Computed values

When an interstitial silver atom (Ag_i) in cubic TiC (titanium carbide) (Fm-3m) is calculated with PBEsol on r2SCAN geometries (remark: not checked against measurements; it pushes an atom of C off its site), the solution energy of Ag relative to bulk Ag is 7.52 eV.
We ran scalar-relativistic MP2 on a neutral Ne atom interacting with a neutral Ru atom in vacuum (lowest-lying state found, measured from the free-atom dissociation limit) (remark: not checked against measurements) and found that its interaction energy at a separation of 2 Å is 1.281 eV, its interaction energy at a separation of 2.2 Å is 0.658 eV, its interaction energy at a separation of 2.4 Å is 0.356 eV, its interaction energy at a separation of 2.6 Å is 0.196 eV, its interaction energy at a separation of 2.8 Å is 0.107 eV and its interaction energy at a separation of 3 Å is 0.056 eV.
When the reaction O-H* + Ru(EtCp)(dmpd) → O-Ru(EtCp)* + Hdmpd (Ru(EtCp)(dmpd) = (2,4-dimethylpentadienyl)(ethylcyclopentadienyl)ruthenium) at a full inhibitor layer of (dimethylamino)trimethylsilane (bound by SiMe3(NMe2) + H* → SiC3H9* + C2H7N; 2.8 per nm²) on a-SiO2 slab with 4.1 surface OH per nm² (cell footprint 1.45 nm²) is calculated with optB88-vdW//r2SCAN+rVV10 (remark: not checked against measurements; one patch of a glass that a learned potential made; the slab has a lower form), the E(adsorbed products) − E(separated reactants) is 1.24 eV and the reaction energy including product desorption, relative to the separated reactants is 1.26 eV.
When a neutral Sc atom interacting with a neutral As atom in vacuum (lowest state found, positive when the dipole vector (− to +) points toward As) is calculated with scalar-relativistic r2SCAN, the electric dipole moment μ(r = 2 Å) is -5.86 D and the electric dipole moment μ(r = 2.2 Å) is -6.59 D.
When a free-standing (110) slab, 0.64 nm thick, of cubic IrAl (Pm-3m) (3 atomic layers thick, top surface covered by an ordered hydrogen overlayer at 7.9 atoms nm⁻², T = 300 K, current ∥ [001]) is calculated with PBEsol + non-self-consistent spin-orbit coupling on rescaled r2SCAN geometries (remark: not checked against measurements), the ballistic conductance per unit width is 7.61 G₀/nm, the ballistic conductance per unit cross-sectional area is 0.930 ×10¹⁵ S/m², the specific ballistic conductance (G/A) divided by its bulk value is 2.85, the ratio of electrical conductivity to that of the bulk for a common constant relaxation time is 2.32 and the G_bal/G_bal,clean along the same crystal direction is 0.890.
We ran r2SCAN+rVV10 on wurtzite Al0.67Sc0.33N alloyed with Ca and Si at 4.17% and 4.17% of the cation sites, respectively (0 GPa, Al28Sc16Si2Ca2N48 quasirandom supercell, single configuration) and found that its clamped static relative permittivity perpendicular to the c axis is 9.71 and its static dielectric constant along c at fixed strain is 12.88.
When the O-doped Σ3 (111)[1-10] coherent twin grain boundary of fcc Cu (interstitial occupancy, solute areal density of 6.02×10¹⁴ cm⁻²) is calculated with r2SCAN + Landauer transport (remark: this method missed its lab check on pure metals' clean boundaries), the added area-specific resistance vs. the undoped boundary is 1.44 fΩ m², the AR is 1.46 fΩ m², the ⟨R⟩, average electron reflection probability is 62.0 % and the Landauer conductance divided by cross-sectional area is 0.4238 ×10¹⁵ S/m².
We ran DFT (PBEsol) on a single W adatom at an A step (with a square microfacet) of Al(111) (remark: the adatom is metastable, as it's lower once it enters or rearranges the surface) and found that its step-foot site energy referenced to the terrace is -1.896 eV.